- Sn3Pb3Si4Ge2 in Cm, #8: DFT (r2SCAN) ρ 5.929 g/cm3, ⟨d_NN⟩ 2.533 Å, length of lattice vector a 7.540 Å, b-axis length 12.93 Å, lattice constant c 7.543 Å, cell angle beta (conventional cell) 109.8 deg
- EuP2O4I in P4/mmm, #123: DFT-PBEsol ρ 5.702 g/cm3, ⟨d_NN⟩ 2.160 Å, length of lattice vector a 3.525 Å, lattice constant c 9.488 Å, average P-site bond length (4 nearest neighbors) 1.903 Å
- La2RhGa in Amm2, #38: DFT-PBEsol ρ 7.664 g/cm3, ⟨d_NN⟩ 2.764 Å, length of lattice vector a 3.946 Å, b-axis length 4.524 Å, average Rh-site bond length (2 nearest neighbors) 2.606 Å
- Cs4RbCuO2S in P4/mmm, #123: DFT (r2SCAN) ρ 3.998 g/cm3, ⟨d_NN⟩ 2.627 Å, length of lattice vector a 5.849 Å, lattice constant c 9.041 Å, average S-site bond length (12 nearest neighbors) 3.861 Å